First-principles data

*Si3H8 → *SiH3SiH2SiH2 + *H on t-WSi2(112) (tetragonal phase, Si-terminated) / r2SCAN+rVV10//rev-vdW-DF2 (remark: the same calculation in rev-vdW-DF2 missed its lab check) / activation energy from the adsorbed reactant: 0.27 eV / Ea,app (from the gas-phase reactant): -0.25 eV
gaseous Si(CF3)F, name: fluoro(trifluoromethyl)silicon / ωB97M-V//ωB97X-D3(BJ) / r_rms of the orbital vacated on vertical ionisation: 1.7 Å
random zinc-blende Ga0.5Al0.5Sb alloy / r²SCAN / a0: 6.157 Å / Al-Sb bond length (average): 2.672 Å / Ga-Sb bond length (average): 2.660 Å
tungsten atom replacing hafnium in a free-standing 1T-HfSe2 monolayer / HSE / maximum stable defect charge q_max: 1 e / lowest accessible stable charge state q: -1 e